When Ra3Y2O5Cl2 in I4/mmm is calculated with HSE06, the calculated E_g^dir is 5.25 eV, the calculated band gap in the presence of spin-orbit coupling is 5.19 eV and the calculated smallest direct gap including spin–orbit coupling (SOC) is 5.21 eV.